Calculations on Cs8Zn8Mo12O47(O2) (P1) with HSE06 yield a calculated band gap of 4.8 eV.

Calculations on a neutral Pd vacancy defect (Vac_Pd) in D024 ThPd₃ (Pd-rich growth conditions) with r2SCAN yield a formation energy of 1.8 eV.

With r2SCAN, we obtain for a Ba₈Sr₇Hg(O₂)₁₆(11̄0) slab (P1) a specific surface energy of 0.5 J/m^2.

Calculations on LaZn3As3 (P-3m1) with r2SCAN yield a magnetic moment of 0.0 μB per atom.

Calculations on Zr₂N₂Po (P4₂/nmc) (elements: metals) with r2SCAN yield a lowest antisite pair formation energy of 9.03 eV.

With r2SCAN, we obtain for Ba₁₈Bi₁₁O₄₄(PO₄) (P1) a G of 21 GPa and a Young's modulus E of 55 GPa.

Calculations on a PdSn₂(110) slab (Cmce) with r2SCAN yield a vacuum work function of 4.5 eV.

Calculations on HfMo₃C₃ (Pm3̄m) with r2SCAN yield a mass per unit volume of 10.02 g/cm³, a signed distance to the hull of all other phases (positive above) of 161 meV/atom, a cohesive energy (E_coh) of 6.84 eV per atom and a density of states at the Fermi level of 0.45 per eV per atom.

With r2SCAN, we obtain for Sc5Zr7Ni8Cu4Sn12 (Cm) an average formation energy E_f for a vacancy set of 2.60 eV.

Calculations on GeTeSe (Pna2₁) with HSE06 yield a calculated direct band gap of 1.55 eV and a calculated band gap with SOC of 1.29 eV.

Calculations on PrMgCo4 (F-43m) with r2SCAN (remark: 4f moments left out) yield a highest magnetic moment on any atom of 1.72 μ_B, a μ0M of 0.72 T, an unsigned degree of spin polarisation at EF of 65 % and an energy gain of the FM state over the most stable alternative spin configuration of 37 meV per magnetic atom.

Calculations on interstitial H in CsPb (I41/acd) with r2SCAN+rVV10, against HSE06's band edges yield a donor ionization energy ΔED from the conduction band edge of 0.45 eV, an acceptor level above the VBM of 0.32 eV, a min(ET − EV, EC − ET) for the deepest defect level of 0.32 eV and a ΔE_form(H_i, q = +1) at the VBM of 0.88 eV.

Calculations on a Ca₃Ga₂Te₂O₁₂(100) slab (I4₁/acd) with r2SCAN yield a specific surface energy of 0.9 J/m^2.

Calculations on Hg₂Al₂S₅ (C2) with r2SCAN yield a mass per unit volume of 4.84 g/cm³, a signed distance to the hull of all other phases (positive above) of 16 meV/atom and a cohesive energy (E_coh) of 3.35 eV per atom.

With HSE06, we obtain for Ba₂₃YBiTh₇S₅₆ (Cm) a calculated band gap with SOC of 1.91 eV.

With r2SCAN, we obtain for Pt3Sn5Ge (I-4m2) a calculated band gap of 0.0 eV.

With r2SCAN, we obtain for Li₂WO₄ (I4₁/amd) a compression modulus of 76 GPa.

With HSE06, we obtain for Cu₂BeSiTeSe₃ (Pc) a V/N of 21 Å^3/atom.

Calculations on Sr₂Si₅N₈ (Pnma) with r2SCAN+rVV10 yield a formation energy from the elements of -1.5 eV per atom.

With r2SCAN+rVV10, we obtain for a neutral Te vacancy in Ac3SbTe3 (P213) a change in total supercell magnetisation on introducing a vacancy of 0.00 μ_B.

Calculations on a Hf₅As₂N₄(0001) slab (R3̄m) with r2SCAN yield a vacuum work function of 5.2 eV.

With r2SCAN, we obtain for ZrMnAl (Cmcm) a formation energy from the elements of -0.4 eV per atom.

Calculations on Sc₅RhPd₃Cu (P4/nmm) with r2SCAN (remark: the magnetic order is undecided) yield a magnetic moment of 0.1 μB per atom.

With HSE06, we obtain for SrCu2O2 (C2/m) a calculated direct band gap of 2.65 eV and a calculated band gap with SOC of 2.26 eV. When SrCu2O2 (I41/amd) is measured, the band gap is 3.2 eV (p-type). When SrCu2O2 (tetragonal, I41/amd) is measured, the optical gap is 3.3 eV (direct, approximate).

With r2SCAN, we obtain for the (103) surface of tetragonal BaNi2As2 (I4/mmm) (no spin) a vacuum work function of 3.6 eV.

Calculations on ScGa₃Al₂ (P3̄m1) with r2SCAN yield a G of 46 GPa and a Young's modulus E of 116 GPa.

Calculations on a CdZn₃As₂Cl₂(100) slab (Pmc2₁) with r2SCAN+rVV10 yield a specific surface energy of 0.6 J/m^2.

With r2SCAN+rVV10, we obtain for AlGe₂AsO₈ (Cmmm) a V/N of 9 Å^3/atom.

With r2SCAN, we obtain for YBiO (P4/nmm) a mass per unit volume of 8.03 g/cm³, a cohesive energy (E_coh) of 5.42 eV per atom and a density of states at the Fermi level of 0.13 per eV per atom.

Calculations on In23TcAs7Te24Se (Cm) with r2SCAN+rVV10 yield a V/N of 33 Å^3/atom.

With r2SCAN+rVV10, we obtain for Sc4Si3Te (Cmcm) a V/N of 20 Å^3/atom.

Calculations on calcium ferrite-type SrIn₂O₄ with r2SCAN yield a G of 72 GPa and a Young's modulus E of 185 GPa.